Computed values

[hybrid DFT (HSE06)] RbCrSe2 (C2/c, no. 15) (remark: doubtful: it relaxed to a cell whose proportions differ from the given one's by over 8%): highest spin magnetic moment among all atomic sites = 2.988 μ_B
[HSE06+BSE] Ca2HgO2I2 (C2/m, no. 12): binding energy E_bind of the lowest momentum-direct exciton = 0.483 eV, EX (lowest bright state) = 3.271 eV, reflectivity at 589 nm = 15.95 %, real refractive index (589 nm) = 2.330
[hybrid DFT (HSE06)] lutetium polonide (LuPo) (Fm-3m, no. 225): electronic DOS in a window of about ±0.2 eV centered on the Fermi energy = 0.548 states/eV per atom, avg. Fermi velocity vF = 8.957 10⁵ m/s
[vdW-DF-C09] Ge3C2 (I-4m2, no. 119), 4 GPa: electronic DOS in a window of about ±0.2 eV centered on the Fermi energy = 0.306 states/eV per atom
[r2SCAN+rVV10] Zn2SnC2 (Imm2, no. 44): mean atomic volume = 15 Å³/atom
[WC+SOC] Pd2In3 (P-3m1, no. 164), (0001)-plane biaxial strain: -2.4%: electronic DOS in a window of about ±0.2 eV centered on the Fermi energy = 0.280 states/eV per atom
[DFT (r2SCAN)] MgHg4S4Se (Imm2, no. 44): mean atomic volume = 26 Å³/atom
[hybrid DFT (HSE06)] copper aluminum telluride (CuAlTe2) (I-42d, no. 122), uniaxially strained by -0.8% along [100]: theoretical bandgap = 2.2 eV [observed: unstrained CuAlTe2 (I-42d): band gap 2.06 eV]